Calculated properties

We ran r2SCAN on PBEsol geometries on randomly distributed substitutional Pd on Al sites in cubic Al3 Sc1 (space group Pm-3m, No. 221) (12.0 defects per 100 lattice sites, i.e. 16% of the Al sublattice) and found that its electronic density of states at the Fermi energy, N(E_F) is 0.39 states/(eV atom).

When migration of P atoms along the symmetric Σ7 [-111] tilt grain boundary on the (321) plane in fcc Ir is calculated with r2SCAN meta-GGA (remark: this method missed its lab check), the activation energy Q for diffusion parallel to [-111], incl. any defect formation is 1.71 eV, the activation energy Q for diffusion parallel to [1-45], incl. any defect formation is 2.39 eV, the activation energy difference relative to bulk diffusion, along the easiest direction is -0.41 eV and the difference between grain-boundary and bulk activation energies plus segregation energy (lowest-barrier direction) is -2.41 eV.

When an O atom (bonded to 2 Al at 1.74 to 1.76 Å with an angle of 112°; 3.4 Å from the defect's centre; 4.8 Å into the amorphous Al2O3 from the other interface) at an O vacancy (charge 0; 5.1 Å into the amorphous Al2O3 from the interface) in a stack of amorphous HfO2 film on amorphous Al2O3 is calculated with r2SCAN ΔSCF on HSE06 geometries (remark: atoms' shifts narrowly missed their lab check; one small model of the interface), the core-level shift (CLS) of O 1s from its mean binding energy inside the pristine (defect-free) amorphous Al2O3 is -0.51 eV.

We ran LAK on r2SCAN geometries on an O atom (bonded to 4 Ga; to 3 Ga without the defect; 3.25 Å from the defect) at interstitial H (charge -1; as a hydroxyl; nearest metals Ga at 2.4 Å, Ga at 2.5 Å, Ga at 2.7 Å, Ga at 3.3 Å and Ga at 3.3 Å) in amorphous Ga2O3 (remark: such values missed their lab check; a learned potential made the glass; metals trap two of the electrons; includes a lasting rearrangement of the glass) and found that its ¹⁷O quadrupolar coupling constant C_Q is 3.28 MHz.

We ran HSE06-D3(BJ) on r2SCAN+rVV10 geometries on an antiparallel MgBr2 bilayer at the midpoint of the sliding path from AbC AcB to AbC BaC (site order: bottom to top, uppercase = anion) (remark: not checked against measurements; sensitive to the layer spacing, which this method didn't relax) and found that its total energy relative to the AbC AcB stacking is 13.61 meV per unit cell.

When the reaction H2O(g) → O(surface) + H2(g) on O-covered ZrN(100) at a coverage of 4.8 O atoms/nm², starting from the clean surface (A = 0.84 nm² per surface cell) is calculated with rev-vdW-DF2//r2SCAN+rVV10 (remark: not checked against measurements; a rebuilt layer, which a real surface needn't reach), the average reaction energy from zero to this coverage is -1.49 eV.

We ran r2SCAN meta-GGA on an extra La atom in amorphous ZrB2 (relaxed from the largest voids, mean over sites) (remark: a learned potential made the glass) and found that its q_Bader(La) at the lowest-barrier saddle point is 0.97 e, its Bader volume of La at the transition state of the easiest hop is 20.2 Å³, its magnetic moment of La at the easiest hop's saddle is 0 Bohr magnetons and its nearest-neighbor distance of La at the saddle point of the lowest-barrier hop is 2.50 Å.

We ran rev-vdW-DF2 on CH2CHCH adsorbed on Al/Ir-terminated IrAl(110) precovered with 5.9 AlCl per nm² (1.02 nm² cell) (remark: the layer rearranges into a higher form than its reference, and a lower one may exist) and found that its shortest C–Ir bond length between adsorbate and surface is 1.96 Å, its longest C-H bond length in the adsorbate is 1.10 Å and its maximum C–C bond distance in the adsorbate is 1.43 Å.

When the N_O-Al_Y complex in bixbyite Y2O3 (charge 0, spin 1/2, on the Y site with 6 O at a mean 2.28 Å, about C1 symmetry, nucleus: O with 4 Y at 2.22 to 2.31 Å, 4.69 Å from the atom with the most spin) is calculated with PBEsol on HSE06 geometries (remark: the sign means little, as η is near 1), the ¹⁷O nuclear quadrupole coupling e²Qq/h is 0.87 MHz.

When the Sc_Al-Mg_Al complex in w-AlN (charge 0, spin 1/2, about Cs symmetry, nucleus: N with 4 Al at 1.89 Å, 2.9 Å from the atom with the most spin, mean of 2 alike) is calculated with DD-PBE0 on HSE06 geometries, the isotropic hyperfine parameter A_iso of ¹⁴N is 2.57 MHz, the axial part b of the ¹⁴N hyperfine interaction (A∥ = a_iso + 2b) is 3.12 MHz, the ¹⁴N quadrupole coupling constant e²qQ/h is 0.36 MHz and the N↑ − N↓ in the atom's Voronoi cell is 0.055 electrons.

When a free-standing 1.17 nm thick (110) film of Nb (space group Im-3m) (5 atomic layers, with 6.4 O atoms/nm² adsorbed in an ordered layer on the top face, 300 K, current along [001]) is calculated with PBEsol on rescaled r2SCAN geometries (remark: not checked against measurements), the ballistic conductance divided by width (G_b/W) is 20.0 G₀/nm, the area-specific ballistic conductance G_bal/A is 1.33 ×10¹⁵ S/m², the bulk-normalized ballistic conductance per area is 0.675, the relative conductivity σ/σ_bulk (constant-τ approximation, same τ for both) is 0.517 and the ballistic conductance normalised by that of the bare film for the same transport direction is 0.797.

We ran r2SCAN+rVV10 on SiHCl3 adsorbed on a free monolayer of h-BN (coverage 0.74 per nm², intact) and found that its closest nonbonded contact between adsorbate Cl and surface B is 3.59 Å, its largest Δd(Si-Cl) on adsorption is 0.001 Å and its largest Δd(Si-H) on adsorption is 0.000 Å.

We ran r2SCAN meta-GGA on a Zn atom (bonded to 4 O; 3.04 Å from the defect) at an O vacancy with one H 2.4 Å away (charge -1; as H on metal; the missing O was bonded to 3 Ga; the metals nearest to the vacant site are Ga at 1.4 Å, Zn at 2.0 Å, Ga at 2.3 Å, Zn at 3.0 Å and Ga at 3.2 Å) in amorphous oxide with a metal composition of In:Ga:Zn = 1:2:1 (remark: not checked against measurements; a learned potential made the glass; metals trap two of the electrons, and in HSE06 such forms are almost never as stable as charge +1; without the cell's charged background, about 0.2 eV higher per unit of positive charge; with the core hole its sign may differ) and found that its initial-state zinc 1s core-electron binding energy minus its mean value in the film without defects is -0.13 eV and its initial-state chemical shift of the Zn 1s XPS binding energy from the same atom's defect-free value is 0.07 eV.

When the aqueous cleavage of the Si-O bond of SiF3-OH by water (helped by H3PO4) (3 further explicit waters, etchant at 1 mol/L, associative path) is calculated with LC-ωPBE-D3(BJ)/SMD//B3LYP-D4 (remark: this method missed its lab check), the Gibbs free energy of activation ΔG‡ at 25 °C for the greatest climb from the reactants or any previously reached minimum is 40.8 kJ/mol and the common logarithm of the transition-state theory (TST) rate per bond per second in 1 molar etchant at 25 °C is 5.7.

We ran ωB97M(2) with measured sublimation enthalpies and rev-vdW-DF2's formation energy of the solid on the reaction 2 Ti(N(CH3)2)2Cl2(g) + 4 SiH2I2(g) → TiSi2(s) + TiCl4(g) + 2 SiI4(g) + 4 CH3NCH2(g) + 6 H2(g) (remark: the same calculation in ωB97M-V missed its lab check) and found that its reaction enthalpy at 298 K is 4.85 eV.

When an extra Au atom in amorphous HfO2 (charge +2, mean over cells' lowest sites) is calculated with r2SCAN meta-GGA (remark: this method missed its lab check; a learned potential made the glass), the shortest interatomic distance from Au is 1.99 Å.

We ran r2SCAN meta-GGA on interstitial H in amorphous InGaZnO4 (charge +1, as a hydroxyl whose O is bonded to In at 2.21 Å, In at 2.22 Å, Ga at 2.23 Å, with the next O 2.56 Å from H) (remark: a learned potential made the glass; this method's wavenumbers just missed their lab check) and found that its harmonic O-H stretching frequency is 3775 cm-1, its O-H bond length is 0.965 Å and its Bader net charge on hydrogen is 0.58 e.

When the F_i-N_O complex in monoclinic ZrO2 (space group P21/c, No. 14) (charge -1, spin 1/2, on the O site with 3 Zr at a mean 2.09 Å, about C1 symmetry, nucleus: F with 1 N at 2.16 Å, 3 Zr at 2.23 to 2.54 Å and 3 O at 2.36 to 2.47 Å, part of the defect, 2.16 Å from the atom with the most spin) is calculated with PBEsol on HSE06 geometries (remark: this charge is never the stable one; in a test radical the isotropic part was over 25% off the all-electron value), the Fermi contact hyperfine constant for ¹⁹F is 465 MHz and the anisotropic hf coupling A_aniso of ¹⁹F (A∥ = A_iso + 2A_aniso) is 163 MHz.

We ran harmonic transition-state theory on RPBE//rev-vdW-DF2 on the reaction Ni(tmeda)Cl* + Al(CH3)3Cl* → Ni(tmeda)(CH3)Cl* + Al(CH3)2Cl* on Al-terminated NiAl(100) (tmeda: tetramethylethylenediamine) (remark: a bond is so stretched that an adsorbate may be little more than its pieces; close to its periodic image, so may depend on the cell's size; the barrier may be far too high, as the path may not begin at the reactant's lowest pose; only an estimate, as no saddle converged) and found that its 200 °C forward rate constant per site at unit coverages, log10(k/s⁻¹) is 2.6, its 300 °C forward rate constant per site at unit coverages, log10(k/s⁻¹) is 4.5, its 400 °C forward rate constant per site at unit coverages, log10(k/s⁻¹) is 5.8 and its log10 of the reverse rate constant in s⁻¹ at 300 °C, per site at unit coverages is 1.7.

We ran rev-vdW-DF2 on adsorbed AlI3 on CoAl(110) (mixed Al/Co termination, 17.6 Co/nm² preadsorbed) (lateral cell area: 0.91 nm²) (remark: a pose with a barely broken bond is lower; close to its periodic image, so may depend on the cell's size; an adsorbate has partly split; an adsorbed state may be short-lived; it may split as it lands; a ligand has nearly left the adsorbed molecule) and found that its sum of net atomic Bader charges over the adsorbate is 0.36 e, its adsorbate-induced work function change is -0.19 eV and its largest harmonic frequency of the adsorbed species is 404 cm-1.

When an O atom (bonded to 3 Ga; 3.68 Å from the defect) at interstitial H (charge +1; as a hydroxyl; nearest metals Ga at 2.4 Å, Ga at 2.4 Å, Ga at 2.8 Å, Zn at 2.9 Å and Ga at 3.0 Å) in amorphous Ga-Zn oxide (Ga:Zn = 5:1) is calculated with LAK on r2SCAN geometries (remark: such values missed their lab check; a learned potential made the glass), the ¹⁷O quadrupolar coupling constant C_Q is 5.34 MHz.

When an O vacancy with added N near the interface of amorphous HfO2 on amorphous SiO2 (1.2 Å into the amorphous HfO2 from interface 1) is calculated with HSE06 hybrid DFT (remark: one site in one model), the net spin polarization N↑ − N↓ in charge state +3 is 2 Bohr magnetons, the shortest interatomic distance from the N atom to a bonded neighbour, O, charge state +3 is 1.212 Å, the IAO atomic charge of N for the defect in charge state +3 is -0.17 e and the maximum on-site spin moment from Hirshfeld partitioning, on N, charge state +3 is 0.97 Bohr magnetons.

We ran r2SCAN-D4//ωB97X-D3(BJ) on the Ta(CH3)2F3···Al(CH3)2F product complex formed by gas-phase ligand exchange between Ta(CH3)F4 and Al(CH3)3 (calculated as a singlet) (remark: not checked against measurements) and found that its enthalpy relative to the separated reactants at 298 K is -121.5 kJ/mol.

When an As DB (backed by 2 Ga) near the Al2O3/GaAs(001) interface (As-terminated GaAs) (0.7 Å into the GaAs from interface 1, the upper As-terminated (001) face of GaAs against Al2O3, total charge 0, reaction: among the atoms of As• + NH3, a step that breaks As-As, Al-N and N-H and forms As-N, As-H and Al-N) is calculated with HISS (remark: one path at one site in one model; a more direct path may be much lower; the dangling bond's spin starts on another atom; more than one step, with one saddle converged; not checked against measurements), the forward activation energy is 2.92 eV and the back-reaction barrier, E_b,rev is 2.09 eV.

When the reaction Ta-O-H* + SiH(NMe2)3 → Ta-O-SiH(NMe2)2* + HNMe2 (next cycle's ligand exchange; following O-H* + TaCl5 → O-TaCl4* + HCl and then O-TaCl4* + H2O → O-TaCl3(OH)* + HCl and then O-TaCl3(OH)* + H2O → O-TaCl2(OH)2* + HCl and then O-TaCl2(OH)2* + H2O → O-TaCl(OH)3* + HCl and then O-TaCl(OH)3* + H2O → O-Ta(OH)4* + HCl; the grafted Ta is bonded to one O and one OH of the surface) on (101) surface of α-cristobalite SiO2 with 4.9 Q³ silanols per nm² (lateral cell size 1.63 nm²) is calculated with r2SCAN+rVV10 (remark: this method missed its lab check on barriers; a barrierless path may exist; a higher saddle may lie on the way; the saddle covers only a later part of the step; the saddle covers only part of the step), the reverse barrier height measured from the adsorbed product state is 0.54 eV.

When HfCp2Cl2 adsorbed on Si-terminated HfSi(210) (axes b < c < a) is calculated with detailed balance with unit sticking on rev-vdW-DF2 (remark: this method missed its lab check on binding energies), the desorption rate constant at 200 °C, log10(k/s⁻¹) is -2.0, the desorption rate constant at 300 °C, log10(k/s⁻¹) is 1.5 and the desorption rate constant at 400 °C, log10(k/s⁻¹) is 3.8.

When the Si_Ge-P_Ge complex in diamond-cubic Ge (at the measured lattice, charge +1, C3v symmetry, local vibrational mode: the 2nd highest of 3, 2-fold degenerate) is calculated with r2SCAN meta-GGA, the harmonic vibrational frequency is 384 cm-1, the harmonic mode frequency ω (64-site supercell, Brillouin zone sampled at one point) is 388 cm-1 and the harmonic wavenumber for ²⁸Si → ³⁰Si isotopic substitution at the Si atom of the defect is 375 cm-1.

We ran r2SCAN meta-GGA on a free-standing [010] NW (diameter 1.02 nm) of orthorhombic Si1 Ti1 (space group Pnma, No. 62) (20 atoms/cell, cell formula Ti10Si10, 300 K, I ∥ wire axis) (remark: not checked against measurements; magnetic here, unlike the bulk, perhaps spuriously; another spin state competes) and found that its conductance in the ballistic limit is 2.15 G₀, its area-specific ballistic conductance G_bal/A is 0.205 ×10¹⁵ S/m², its bulk-normalized ballistic conductance per area is 0.814, its relative conductivity σ/σ_bulk (constant-τ approximation, same τ for both) is 0.624 and its ratio of majority-spin to total ballistic conductance is 54 %.

When the O knock-on in Hf1 O2 (monoclinic baddeleyite structure with a < b < c and β = 99°, knocked-on atom with 3 bonded Hf neighbours, 192-atom cell, 0 K, initial velocity along [0.28 -0.91 -1], 45° from aiming at a bonded neighbour, path missing the O atom 2.5 Å ahead by 0.3 Å, single trajectory after a 39.1 eV recoil) is calculated with r2SCAN molecular dynamics (remark: the pseudopotentials are a few % off in the closest collision), the potential energy increase ΔU with respect to the ideal lattice after 27.53 fs is 14.15 eV, the potential energy increase ΔU with respect to the ideal lattice after 41.39 fs is 17.11 eV, the potential energy increase ΔU with respect to the ideal lattice after 61.7 fs is 26.13 eV, the potential energy increase ΔU with respect to the ideal lattice after 92.96 fs is 24.70 eV, the potential energy increase ΔU with respect to the ideal lattice after 140.1 fs is 22.52 eV and the potential energy increase ΔU with respect to the ideal lattice after 209.31 fs is 17.25 eV.

We ran r2SCAN+rVV10 on orthorhombic antipolar Hf0.5Zr0.5O2 (space group No. 61, Pbca) containing scandium on 9.38% and vanadium on 9.38% of its cation sites (fully relaxed, single Hf13Zr13Sc3V3O64 SQS) and found that its CN_eff(Sc) is 6.7, its average bond length l_av of Sc is 2.156 Å, its CN_eff(Hf) is 6.8, its average bond length l_av of Hf is 2.128 Å, its CN_eff(Zr) is 6.7 and its average bond length l_av of Zr is 2.139 Å.

When the W_Hf-Al_Hf complex in ordered Hf0.5Zr0.5O2 (space group Pc, No. 7) (polar o-phase, (001) planes stacked Hf/Zr/Hf/Zr, q = 0, spin state S = 1/2, local symmetry ~C1) is calculated with r2SCAN on HSE06 geometries, the total spin population on the Al atoms is 0.00 electrons, the total spin population on the Hf atoms is 0.01 electrons, the total spin population on the O atoms is 0.21 electrons, the total spin population on the W atoms is 0.73 electrons and the total spin population on the Zr atoms is 0.04 electrons.

We ran ωB97M-V/SMD//B3LYP-D4 on the third intermediate in the aqueous cleavage of the Ge-N bond of GeF3-NHGe(OH)3 (a cluster model of the oxidised surface of a nitride of Ge) by H3PO4 (3 further explicit waters, etchant at 1 mol/L, associative path; at this point: adduct) and found that its Wiberg bond index of the Ge–N bond to the leaving group is 0.49, its IAO charge on the central Ge atom is 1.81 e and its leaving-nitrogen IAO charge is -0.88 e.